First-principles data

At the DFT-PBEsol level, tetragonal CoCuTi2 [P4/mmm, #123] (uniaxially strained by +1% along [100]) shows a computed VBM–CBM gap of 0.00 eV.